Computed values

Crystal  Symmetry  System  Functional  Result
RuRhNi  I4mm, tetragonal  -  DFT-PBEsol  energy of formation 0.08 eV/atom
SnZnSSe  P4/mmm, tetragonal  on the lattice of PbZnSSe  DFT-PBEsol  density of states within about 0.2 eV of the Fermi level 0.233 states/eV per atom; mean Fermi velocity 8.039 10⁵ m/s